First-principles data

LDA predicts that an ultrathin sheet of ZrSn₂Te₆ has a heat of formation of -0.25 eV atom⁻¹.